At the HSE06 level, a pair made of a substitutional B impurity at the C site and the Si vacancy in 4H-SiC in P6₃mc, no. 186 (on the hexagonal site of Si and the quasi-cubic site of C, net spin 1 μB at charge 0 and 2 μB at charge -1, in a metastable form at charge 0) (remark: the same atoms are lower as another defect; may be a broken-symmetry spin state; such values missed their lab check) shows an energy released on relaxing charge state 0 from the equilibrium geometry of charge state -1 to its own of 0.26 eV, a Huang–Rhys factor in charge state 0, starting from the geometry of charge state -1 of 4.8, an effective phonon frequency ħΩ for charge state 0 in the 0/-1 configuration coordinate diagram of 44 meV, an energy released on relaxing charge state -1 from the equilibrium geometry of charge state 0 to its own of 0.27 eV, a Huang–Rhys factor in charge state -1, starting from the geometry of charge state 0 of 5.0 and an effective phonon frequency ħΩ for charge state -1 in the 0/-1 configuration coordinate diagram of 43 meV. At the r2SCAN level, the Ca vacancy in alpha-CaF₂ (net spin 1 μB at charge +1 and 0 μB at charge 0) (remark: a lower electronic state was found; such values missed their lab check) shows an energy released on relaxing charge state 0 from the equilibrium geometry of charge state +1 to its own of 2.96 eV. At the HISS level, Al on Sc's site in cubic Sc2O3 in Ia-3 (on the Sc site with 6 O neighbours at a mean 2.12 Å, net spin 1 μB at charge +1 and 0 μB at charge 0, in a metastable form at charge 0) (remark: from an extrapolated curve; such values missed their lab check) shows an energy released on relaxing charge state +1 from the equilibrium geometry of charge state 0 to its own of 1.69 eV and a Huang–Rhys factor in charge state +1, starting from the geometry of charge state 0 of 37. According to HISS, the Zn vacancy in cubic ZnSe (net spin 0 μB at charge 0 and 1 μB at charge -1, in a metastable form at charge -1) (remark: such values missed their lab check) has an energy released on relaxing charge state -1 from the equilibrium geometry of charge state 0 to its own of 2.11 eV. At the HSE06 level, a pair made of a substitutional In impurity at the Hf site and a H interstitial defect in monoclinic HfO₂ in P2₁/c, no. 14 (net spin 1 μB at charge -1 and 0 μB at charge -2, in a metastable form at charge -1) (remark: one charge is never the lowest (negative U); the pair isn't bound at some charges; such values missed their lab check) shows an energy released on relaxing charge state -1 from the equilibrium geometry of charge state -2 to its own of 1.66 eV, a Huang–Rhys factor in charge state -1, starting from the geometry of charge state -2 of 51, an effective phonon frequency ħΩ for charge state -1 in the -1/-2 configuration coordinate diagram of 29 meV, an energy released on relaxing charge state -2 from the equilibrium geometry of charge state -1 to its own of 2.23 eV, a Huang–Rhys factor in charge state -2, starting from the geometry of charge state -1 of 55 and an effective phonon frequency ħΩ for charge state -2 in the -1/-2 configuration coordinate diagram of 38 meV. At the r2SCAN level, a Pd substitutional in diamond-cubic Ge in Fd3̄m, no. 227 (net spin 1 μB at charge -1 and 0 μB at charge -2) (remark: the spin is unsure; one charge would lose its carrier to a band; such values missed their lab check) shows an energy released on relaxing charge state -1 from the equilibrium geometry of charge state -2 to its own of 0.05 eV, a Huang–Rhys factor in charge state -1, starting from the geometry of charge state -2 of 4.7, an effective phonon frequency ħΩ for charge state -1 in the -1/-2 configuration coordinate diagram of 10 meV, an energy released on relaxing charge state -2 from the equilibrium geometry of charge state -1 to its own of 0.06 eV, a Huang–Rhys factor in charge state -2, starting from the geometry of charge state -1 of 5.0 and an effective phonon frequency ħΩ for charge state -2 in the -1/-2 configuration coordinate diagram of 11 meV. At the DD-r2SCAN level, a vacancy of Ti in tetragonal SrTiO3 in I4/mcm (net spin 1 μB at charge -1 and 0 μB at charge -2, in a metastable form at charge -2) (remark: one charge is never the lowest (negative U); depends on the cell's size; may include a distortion of the host itself; such values missed their lab check) shows an energy released on relaxing charge state -1 from the equilibrium geometry of charge state -2 to its own of 1.43 eV, a Huang–Rhys factor in charge state -1, starting from the geometry of charge state -2 of 37, an effective phonon frequency ħΩ for charge state -1 in the -1/-2 configuration coordinate diagram of 33 meV, an energy released on relaxing charge state -2 from the equilibrium geometry of charge state -1 to its own of 1.54 eV, a Huang–Rhys factor in charge state -2, starting from the geometry of charge state -1 of 38 and an effective phonon frequency ħΩ for charge state -2 in the -1/-2 configuration coordinate diagram of 36 meV. At the r2SCAN level, P on Si's site next to a vacancy of Ge in zinc-blende SiGe in F-43m (an ordered alloy, net spin 0 μB at charge -1 and 1 μB at charge -2) (remark: the same atoms are lower as another defect; one charge would lose its carrier to a band; such values missed their lab check) shows an energy released on relaxing charge state -1 from the equilibrium geometry of charge state -2 to its own of 0.12 eV, a Huang–Rhys factor in charge state -1, starting from the geometry of charge state -2 of 8.2, an effective phonon frequency ħΩ for charge state -1 in the -1/-2 configuration coordinate diagram of 15 meV, an energy released on relaxing charge state -2 from the equilibrium geometry of charge state -1 to its own of 0.09 eV, a Huang–Rhys factor in charge state -2, starting from the geometry of charge state -1 of 7.7 and an effective phonon frequency ħΩ for charge state -2 in the -1/-2 configuration coordinate diagram of 12 meV. According to r2SCAN, a pair made of a substitutional Mg impurity at the Si site and a substitutional Ti impurity at the Si site in β-Si₃N₄ in P6₃/m, no. 176 (net spin 1 μB at charge -1 and 0 μB at charge -2) (remark: from an extrapolated curve; such values missed their lab check) has an energy released on relaxing charge state -1 from the equilibrium geometry of charge state -2 to its own of 0.55 eV and a Huang–Rhys factor in charge state -1, starting from the geometry of charge state -2 of 7.5. At the HSE06 level, a pair made of a substitutional Cd impurity at the Ga site and a substitutional Zn impurity at the Ga site in wurtzite GaN (net spin 2 μB at charge 0 and 1 μB at charge -1) (remark: from an extrapolated curve; such values missed their lab check) shows an energy released on relaxing charge state 0 from the equilibrium geometry of charge state -1 to its own of 0.30 eV and a Huang–Rhys factor in charge state 0, starting from the geometry of charge state -1 of 7.5. At the HISS level, a substitutional Ge impurity at the Al site in corundum (Al₂O₃) (net spin 1 μB at charge -2 and 0 μB at charge -3) (remark: one charge is never the lowest (negative U); such values missed their lab check) shows an energy released on relaxing charge state -2 from the equilibrium geometry of charge state -3 to its own of 1.72 eV and an energy released on relaxing charge state -3 from the equilibrium geometry of charge state -2 to its own of 1.90 eV. At the DD-r2SCAN level, a substitutional Y impurity at the Sn site in rutile SnO₂ in P4₂/mnm, no. 136 (net spin 2 μB at charge +1 and 1 μB at charge 0) (remark: from an extrapolated curve; such values missed their lab check) shows an energy released on relaxing charge state +1 from the equilibrium geometry of charge state 0 to its own of 1.26 eV and a Huang–Rhys factor in charge state +1, starting from the geometry of charge state 0 of 43. According to HISS, a pair made of a C substitutional and a Te substitutional in diamond cubic Si in Fd3̄m, no. 227 (net spin 1 μB at charge +1 and 0 μB at charge 0) (remark: such values missed their lab check) has an energy released on relaxing charge state +1 from the equilibrium geometry of charge state 0 to its own of 0.16 eV, a Huang–Rhys factor in charge state +1, starting from the geometry of charge state 0 of 4.3, an effective phonon frequency ħΩ for charge state +1 in the +1/0 configuration coordinate diagram of 36 meV, an energy released on relaxing charge state 0 from the equilibrium geometry of charge state +1 to its own of 0.16 eV, a Huang–Rhys factor in charge state 0, starting from the geometry of charge state +1 of 4.1 and an effective phonon frequency ħΩ for charge state 0 in the +1/0 configuration coordinate diagram of 39 meV. At the DD-r2SCAN level, a substitutional Sc impurity at the Hf site in hafnon (HfSiO₄) (net spin 1 μB at charge 0 and 0 μB at charge -1) (remark: the same atoms are lower as another defect; from an extrapolated curve; such values missed their lab check) shows an energy released on relaxing charge state 0 from the equilibrium geometry of charge state -1 to its own of 1.14 eV and a Huang–Rhys factor in charge state 0, starting from the geometry of charge state -1 of 29. According to DD-r2SCAN, the Ga vacancy in zinc-blende GaSb in F4̄3m, no. 216 (net spin 2 μB at charge -1 and 1 μB at charge -2) (remark: the spin is unsure; depends on the cell's size; such values missed their lab check) has an energy released on relaxing charge state -1 from the equilibrium geometry of charge state -2 to its own of 0.05 eV, a Huang–Rhys factor in charge state -1, starting from the geometry of charge state -2 of 5.1, an effective phonon frequency ħΩ for charge state -1 in the -1/-2 configuration coordinate diagram of 9 meV, an energy released on relaxing charge state -2 from the equilibrium geometry of charge state -1 to its own of 0.07 eV, a Huang–Rhys factor in charge state -2, starting from the geometry of charge state -1 of 6.2 and an effective phonon frequency ħΩ for charge state -2 in the -1/-2 configuration coordinate diagram of 10 meV. According to HISS, C on O's site in HfZrO4 in Pc (on the O site with 2 Hf + 2 Zr neighbours at a mean 2.19 Å, net spin 1 μB at charge +5 and 0 μB at charge +4) (remark: it has rearranged away from the named sites; one charge is never the lowest (negative U); an unsure charge correction; a lower structure may be missing; such values missed their lab check) has an energy released on relaxing charge state +5 from the equilibrium geometry of charge state +4 to its own of 1.67 eV, a Huang–Rhys factor in charge state +5, starting from the geometry of charge state +4 of 34, an effective phonon frequency ħΩ for charge state +5 in the +5/+4 configuration coordinate diagram of 45 meV, an energy released on relaxing charge state +4 from the equilibrium geometry of charge state +5 to its own of 1.71 eV, a Huang–Rhys factor in charge state +4, starting from the geometry of charge state +5 of 32 and an effective phonon frequency ħΩ for charge state +4 in the +5/+4 configuration coordinate diagram of 49 meV. At the DD-r2SCAN level, a substitutional Bi impurity at the Y site in cubic Y₂O₃ (on the Y site with 6 O neighbours at a mean 2.28 Å, net spin 1 μB at charge +1 and 0 μB at charge 0) (remark: one charge is never the lowest (negative U); such values missed their lab check) shows an energy released on relaxing charge state +1 from the equilibrium geometry of charge state 0 to its own of 1.05 eV, a Huang–Rhys factor in charge state +1, starting from the geometry of charge state 0 of 18, an effective phonon frequency ħΩ for charge state +1 in the +1/0 configuration coordinate diagram of 54 meV, an energy released on relaxing charge state 0 from the equilibrium geometry of charge state +1 to its own of 1.16 eV, a Huang–Rhys factor in charge state 0, starting from the geometry of charge state +1 of 20 and an effective phonon frequency ħΩ for charge state 0 in the +1/0 configuration coordinate diagram of 54 meV. According to DD-r2SCAN, a pair made of a substitutional Ge impurity at the Al site and the N vacancy in wurtzite AlN in P6₃mc, no. 186 (net spin 1 μB at charge -1 and 0 μB at charge -2, in a metastable form at charge -1) (remark: one charge is never the lowest (negative U); a lower electronic state was found; such values missed their lab check) has an energy released on relaxing charge state -1 from the equilibrium geometry of charge state -2 to its own of 0.99 eV, a Huang–Rhys factor in charge state -1, starting from the geometry of charge state -2 of 30, an effective phonon frequency ħΩ for charge state -1 in the -1/-2 configuration coordinate diagram of 28 meV, an energy released on relaxing charge state -2 from the equilibrium geometry of charge state -1 to its own of 1.07 eV, a Huang–Rhys factor in charge state -2, starting from the geometry of charge state -1 of 32 and an effective phonon frequency ħΩ for charge state -2 in the -1/-2 configuration coordinate diagram of 29 meV. According to DD-r2SCAN, a substitutional Se impurity at the O site in β-Ga₂O₃ (on the O site with 3 Ga neighbours at a mean 1.91 Å, net spin 1 μB at charge +1 and 0 μB at charge 0) (remark: one charge is never the lowest (negative U); such values missed their lab check) has an energy released on relaxing charge state +1 from the equilibrium geometry of charge state 0 to its own of 1.01 eV, a Huang–Rhys factor in charge state +1, starting from the geometry of charge state 0 of 33, an effective phonon frequency ħΩ for charge state +1 in the +1/0 configuration coordinate diagram of 24 meV, an energy released on relaxing charge state 0 from the equilibrium geometry of charge state +1 to its own of 1.10 eV, a Huang–Rhys factor in charge state 0, starting from the geometry of charge state +1 of 35 and an effective phonon frequency ħΩ for charge state 0 in the +1/0 configuration coordinate diagram of 26 meV. According to HISS, a pair made of a B substitutional and a H interstitial defect in diamond (C) (net spin 1 μB at charge -1 and 0 μB at charge -2) (remark: the pair isn't bound at some charges; such values missed their lab check) has an energy released on relaxing charge state -1 from the equilibrium geometry of charge state -2 to its own of 0.18 eV, a Huang–Rhys factor in charge state -1, starting from the geometry of charge state -2 of 1.5, an effective phonon frequency ħΩ for charge state -1 in the -1/-2 configuration coordinate diagram of 123 meV, an energy released on relaxing charge state -2 from the equilibrium geometry of charge state -1 to its own of 0.20 eV, a Huang–Rhys factor in charge state -2, starting from the geometry of charge state -1 of 1.8 and an effective phonon frequency ħΩ for charge state -2 in the -1/-2 configuration coordinate diagram of 113 meV. At the HSE06 level, a pair made of a substitutional C impurity at the Si site and a F interstitial defect in low quartz (SiO₂) (net spin 0 μB at charge +1 and 1 μB at charge 0) (remark: the same atoms are lower as another defect; a lower electronic state was found; it has rearranged away from the named sites; such values missed their lab check) shows an energy released on relaxing charge state +1 from the equilibrium geometry of charge state 0 to its own of 4.21 eV and an energy released on relaxing charge state 0 from the equilibrium geometry of charge state +1 to its own of 4.28 eV. At the HISS level, C on O's site in wurtzite ZnO in P63mc (net spin 0 μB at charge +6 and 1 μB at charge +5, in a metastable form at charge +6) (remark: one charge is never the lowest (negative U); an unsure charge correction; from an extrapolated curve; such values missed their lab check) shows an energy released on relaxing charge state +5 from the equilibrium geometry of charge state +6 to its own of 1.34 eV. According to r2SCAN with HSE06 band edges, a substitutional Ni impurity at the Al site in CuAu-ordered Ga₀.₅Al₀.₅As (an ordered alloy) (remark: unreliable, as a larger cell changes the relaxation energy greatly; this method missed its lab check on levels) has a lattice relaxation energy for electron capture by the 0 charge state of 0.06 eV. At the HSE06 level, a substitutional Cd impurity at the Ge site in α-GeSe (remark: a charge may not be stable; unreliable, as a larger cell changes the relaxation energy greatly) shows a relaxation energy for hole capture in charge state -1 of 0.25 eV and a mean phonon energy Eph for capture of a hole by the -1 charge state of 18 meV.